With DFT-PBEsol, we obtain for CaB2HfO6 (R-3c) a lowest optical phonon at the zone centre (negative if imaginary) of 48.10 cm⁻¹.